Simulation summary

compound	symmetry	case	theory	remark	result
ordered Ge$_{0.625}$Si$_{0.375}$	P3m1	+2.4% isotropic strain within the (0001) plane	DFT-PBEsol	-	strain energy per atom 14.07 meV atom⁻¹; average in-plane stress (tensile positive) 4.068 GPa
Ti$_{2}$ZrPb$_{3}$O$_{9}$	Pm	-0.8% isotropic strain within the (010) plane	SevenNet-l3i5+D3(BJ) (machine-learned potential)	-	strain energy per atom 0.949 meV atom⁻¹; average in-plane stress (tensile positive) -1.432 GPa
MnCdSe$_{2}$	Pm	+2% isotropic strain within the (100) plane	PET-OMat-S (machine-learned potential)	-	strain energy per atom 5.147 meV atom⁻¹; average in-plane stress (tensile positive) 1.478 GPa
Re2FeCu	Pmm2	-3.6% uniaxial strain along [001], other dimensions held	MACE-MPA-0 (machine-learned potential)	-	strain energy per atom 26.89 meV atom⁻¹; uniaxial stress (tension positive) -19.32 GPa
PbCd4S4Se	I-4m2	-3% biaxial strain in the (100) plane	DFT (LDA)	-	strain energy per atom 11.80 meV atom⁻¹; average in-plane stress (tensile positive) -2.218 GPa
ordered In$_{0.5}$Ga$_{0.5}$As$_{0.25}$Sb$_{0.75}$	Cm	under biaxial strain of +1.5% in the (001) plane, other dimensions fixed	DFT-r2SCAN	-	strain energy per atom 4.932 meV atom⁻¹; average in-plane stress (tensile positive) 1.678 GPa
Pt$_{3}$TeS$_{2}$Se$_{3}$	-	2D form, biaxial in-plane strain ε = -2%	DFT-PBEsol	-	strain energy per atom 9.810 meV atom⁻¹; mean in-plane 2D stress (positive = tensile) -2.025 N/m
ordered In$_{0.5}$Ga$_{0.5}$N	P3m1	under biaxial strain of +2% in the (0001) plane, other dimensions fixed	DFT-PBEsol	-	strain energy per atom 10.32 meV atom⁻¹; average in-plane stress (tensile positive) 6.532 GPa
GaInO$_{3}$	R-3	under uniaxial strain of -4.5% in the [11-20] direction, other dimensions fixed	DFT-PBE	-	strain energy per atom 23.80 meV atom⁻¹; uniaxial stress (tension positive) -14.53 GPa
Cd2SeS	P-4m2	+1.5% biaxial strain in the (001) plane, other dimensions held	Stillinger-Weber (force field)	-	strain energy per atom 4.816 meV atom⁻¹; average in-plane stress (tensile positive) 1.909 GPa
rhombohedral antimony	R-3m	+2.25% isotropic strain within the (0001) plane	DFT (LDA)	-	strain energy per atom 8.587 meV atom⁻¹; average in-plane stress (tensile positive) 2.268 GPa
ordered Sc$_{0.5}$In$_{0.5}$N	P-6m2	+1.2% strain applied along the [0001] axis	DFT-PBE	-	strain energy per atom 0.938 meV atom⁻¹; uniaxial stress (tension positive) 1.840 GPa
ordered Ba$_{0.5}$Sr$_{0.5}$TiO$_{3}$	Pmm2	-1% isotropic strain within the (100) plane	rigid-ion Morse (force field)	doubtful	strain energy per atom 1.839 meV atom⁻¹; average in-plane stress (tensile positive) -2.384 GPa
Al$_{3}$Ni$_{2}$Y	P6/mmm	-4.5% isotropic strain within the (11-20) plane	DFT-PBEsol	-	strain energy per atom 53.63 meV atom⁻¹; average in-plane stress (tensile positive) -12.81 GPa
ordered In$_{0.5}$Ga$_{0.5}$Se	P6$_{3}$mc	-1% isotropic strain within the (0001) plane	rev-vdW-DF2	-	strain energy per atom 1.661 meV atom⁻¹; average in-plane stress (tensile positive) -0.918 GPa
ordered Mg$_{0.5}$Zn$_{0.5}$S$_{0.625}$Se$_{0.375}$	R3m	-3% isotropic strain within the (0001) plane	SevenNet-0 (machine-learned potential)	-	strain energy per atom 14.51 meV atom⁻¹; average in-plane stress (tensile positive) -3.484 GPa
anatase titania	-	applied [110]–[001] shear of +3%	DFT-PBE	-	strain energy per atom 1.174 meV atom⁻¹; shear component of the stress tensor 1.154 GPa
Fe$_{2}$S$_{3}$O$_{12}$	R-3	+1% isotropic strain within the (0001) plane	MACE-MPA-0 (machine-learned potential)	-	strain energy per atom 0.599 meV atom⁻¹; average in-plane stress (tensile positive) 0.704 GPa
AgCuS (silver copper sulfide)	P4/nmm	+3.6% isotropic strain within the (100) plane	DFT-PBEsol	-	strain energy per atom 12.96 meV atom⁻¹; average in-plane stress (tensile positive) 3.591 GPa
ordered Hf$_{0.25}$Zr$_{0.5}$Ti$_{0.25}$O$_{2}$	P-42m	+0.75% strain applied along the [001] axis	SevenNet-l3i5 (machine-learned potential)	-	strain energy per atom 0.539 meV atom⁻¹; uniaxial stress (tension positive) 2.040 GPa
PbSnSi$_{4}$Ge$_{6}$	Pm	-1.5% isotropic strain within the (010) plane	PET-OMat-S (machine-learned potential)	-	strain energy per atom 4.823 meV atom⁻¹; average in-plane stress (tensile positive) -2.043 GPa
Pb2HfTiO6	Pmm2	+1% biaxial strain in the (001) plane	DFT-PBEsol	-	strain energy per atom 1.886 meV atom⁻¹; average in-plane stress (tensile positive) 2.248 GPa
TiBi$_{2}$MgO$_{6}$	R-3	+1.5% isotropic strain within the (0001) plane	SevenNet-0 (machine-learned potential)	-	strain energy per atom 4.137 meV atom⁻¹; average in-plane stress (tensile positive) 3.347 GPa
Sn$_{3}$Ni$_{3}$Sb	Cm	+1.5% isotropic strain within the (100) plane	PET-OMat-S (machine-learned potential)	-	strain energy per atom 4.028 meV atom⁻¹; average in-plane stress (tensile positive) 2.245 GPa
NiCo$_{3}$Si$_{4}$	R3	-3% isotropic strain within the (0001) plane	PET-OMat-S (machine-learned potential)	-	strain energy per atom 26.64 meV atom⁻¹; average in-plane stress (tensile positive) -13.19 GPa
Al$_{3}$As$_{2}$Sb	P3m1	-4.5% isotropic strain within the (11-20) plane	DFT-PBEsol	-	strain energy per atom 42.82 meV atom⁻¹; average in-plane stress (tensile positive) -6.090 GPa
ordered Ga$_{0.875}$Al$_{0.125}$Sb	Pmm2	-2.4% isotropic strain within the (001) plane	DFT (LDA)	-	strain energy per atom 9.816 meV atom⁻¹; average in-plane stress (tensile positive) -2.434 GPa
ordered In$_{0.5}$Ga$_{0.5}$P	P3m1	-3% isotropic strain within the (0001) plane	GFN1-xTB (tight binding)	-	strain energy per atom 19.79 meV atom⁻¹; average in-plane stress (tensile positive) -4.550 GPa
Zn2STe	R3m	+0.75% uniaxial strain along [0001]	DFT-PBE	-	strain energy per atom 0.286 meV atom⁻¹; uniaxial stress (tension positive) 0.678 GPa
Nb2WRuO8	#35	-1% biaxial strain in the (001) plane	DFT-PBE	-	strain energy per atom 3.322 meV atom⁻¹; average in-plane stress (tensile positive) -4.323 GPa
AlV$_{2}$	P4$_{2}$/mnm	-3.6% isotropic strain within the (001) plane	PET-OMat-S (machine-learned potential)	-	strain energy per atom 30.40 meV atom⁻¹; average in-plane stress (tensile positive) -10.49 GPa
CuAu-ordered GaP$_{0.5}$As$_{0.5}$	-	under biaxial strain of +1.6% in the (001) plane, other dimensions fixed	MACE-MPA-0 (machine-learned potential)	-	strain energy per atom 5.904 meV atom⁻¹; average in-plane stress (tensile positive) 2.555 GPa